Formula & Space group & System & Theory & Remark & Result & measured \\
\hline
MnCl3 & R-3 & - & r²SCAN+rVV10 & - & V/N 22.6 Å³/atom & - \\
La2Pt2Pd4B & I4/mmm, No. 139 & -1% isotropic strain within the (001) plane & DFT (r2SCAN) & - & relative change in the (001) interplanar spacing 1.104 % & - \\
Sc4Fe & I4/m & -1.5% uniaxial strain along [001] & DFT-PBEsol & - & N(E) within ~0.2 eV of EF 0.966 states/eV per atom; strain energy Es 1.653 meV per atom; uniaxial stress (tension positive) -1.933 GPa & - \\
Rb2Ag2HfS4 & C222, No. 21 & - & revTPSS & - & me* 0.37 m_0 & - \\
Ag2CdSiSe4 & Pmn21, No. 31 & - & MACE-MPA-0+D3(BJ) (machine-learned potential) & without LO-TO splitting & top zone-centre optical mode 404 cm⁻¹ & - \\
Mn4P2O9 & Pnma, No. 62 & - & DFT (r2SCAN) & without LO-TO splitting & top zone-centre optical mode 1157 cm⁻¹ & - \\
h-BN & P63/mmc, No. 194 & uniaxial strain ∥ [1-100]: +0.5% & LDA (VWN) & - & theoretical band gap 3.35 eV & unstrained BN (hexagonal, P63/mmc): band gap = 6.0 eV \\
Au2Al2C3 & R3m, No. 160 & pressurized to 1.5 GPa & PET-OMat-S (machine-learned potential) & - & V/N 13.5 Å³/atom & - \\
HfAu2 & I4/mmm, No. 139 & pressurized to 6 GPa & DFT (r2SCAN) & - & cell length a 3.506 Å; c-axis lattice parameter 8.633 Å; calculated density 17.91 g/cm³; mean distance to the closest neighbouring atom 2.864 Å; shortest Hf–X distance (X in the first shell) 2.869 Å; largest Hf–ligand distance in the first coordination shell 2.872 Å & HfAu2 (MoSi2 type, I4/mmm) at ambient pressure: a = 3.52 Å \\
NpSi3 & P4/mmm, No. 123 & - & hybrid DFT (HSE06) & - & theoretical band gap 0.00 eV & - \\
HfMoN2 & P-6m2 & -1.5% biaxial strain in the (10-10) plane & DFT (r2SCAN) & - & theoretical band gap 0.00 eV & - \\
TaCo4Au & F-43m & - & DFT-PBEsol & - & V/N 12.2 Å³/atom & - \\
LaAlSiO & P63mc & at 2.5 GPa & mTASK & - & me* 0.29 m_0 & - \\
YGaO3 & Pm-3m & - & hybrid DFT (HSE06) & - & me* 0.49 m_0 & - \\
BaCuGa3 & I4mm, No. 107 & - & DFT-PBEsol & - & N(E) within ~0.2 eV of EF 0.418 states/eV per atom & - \\
InAlB2N4 & P3m1, No. 156 & - & DFT-PBEsol & - & bulk modulus 220 GPa & - \\
V3AlN & Cmcm, No. 63 & - & MACE-MPA-0 (machine-learned potential) & - & formation energy from the elements -0.69 eV/atom & - \\
FeCuSb2O6 & R3, No. 146 & - & DFT (r2SCAN) & doubtful: the cells may be in different spin or electronic states, so their differences needn't come from the stated change & theoretical band gap 0.24 eV & - \\
ZrNiPdSi2 & I-4m2, No. 119 & - & DFT (LDA) & - & N(E) within ~0.2 eV of EF 0.601 states/eV per atom & - \\
L12 Pd3Sn & Pm-3m & -3% biaxial strain in the (111) plane & DFT (LDA) & - & theoretical band gap 0.00 eV & - \\
L10 NiFe & P4/mmm & - & DFT (LDA) & - & N(E) within ~0.2 eV of EF 0.734 states/eV per atom; average band velocity magnitude at EF 3.932 10⁵ m/s; electron spin polarization in an energy window around EF -5.43 %; largest local spin magnetic moment μ_spin 2.324 μ_B & Fe0.5Ni0.5 (alloy, Fm-3m): ordered moment = 2.6 μB (for Fe, neutron diffraction and magnetometry) \\
AgCuHgSnS4 & I-4, No. 82 & - & PET-OMAD-S (machine-learned potential) & - & elastic modulus C44 22.78 GPa; Poisson's ratio νH in the Hill approximation 0.386; polycrystalline longitudinal sound velocity 3.859 km/s; S-wave velocity of the polycrystalline material 1.662 km/s; θD from elastic constants 198.6 K & - \\
rhombohedral S & R-3 & - & optPBE-vdW & - & median energy of optical excitations 5.340 eV & - \\
Fe2Ga2O5 & P-3m1, No. 164 & ferromagnetic (11-20) sheets with alternating magnetization & r²SCAN-L & doubtful: it includes the strain energy of another functional's geometry & ΔE relative to the FM-initialized calculation 78.89 meV per Fe atom & - \\